Computed values

harmonic transition-state theory on r2SCAN+rVV10//rev-vdW-DF2 predicts that the dissociation of adsorbed CH3C(O)NCH into adsorbed CH3C(O)NC and H on Ru(10-15) (remark: the same calculation in rev-vdW-DF2 missed its lab check on barriers) has a log10 k_f(200 °C) in s⁻¹ of 10.6, a log10 k_f(300 °C) in s⁻¹ of 11.1, a log10 k_f(400 °C) in s⁻¹ of 11.5 and a log10 of the backward rate constant in site⁻¹ s⁻¹ at 300 °C and unit coverages of 4.8.

harmonic transition-state theory on optB88-vdW//rev-vdW-DF2 predicts that the elementary step *BO → *B + *O on Rh(211) (remark: the same calculation in rev-vdW-DF2 missed its lab check on barriers) has a log10 k_f(200 °C) in s⁻¹ of -7.1, a log10 k_f(300 °C) in s⁻¹ of -3.7, a log10 k_f(400 °C) in s⁻¹ of -1.2 and a log10 of the backward rate constant in site⁻¹ s⁻¹ at 300 °C and unit coverages of 4.7.